DFT results

With r2SCAN+rVV10 on rev-vdW-DF2 geometries, we obtain for an ordered monolayer of the sulfonic acid C10H5F17O3S (R-SO3H → RSO3* + ½ H2, R = 1H,1H,2H,2H-perfluorodecyl) on adsorbate-free Cu(111) surface (remark: not checked against measurements; a small difference, which magnifies errors) a grafting energy per additional molecule between grafting densities of 2.60 and 3.04 nm⁻² (negative = favourable) of -3.0 eV and a grafting energy per additional molecule between grafting densities of 3.04 and 3.64 nm⁻² (negative = favourable) of -2.8 eV.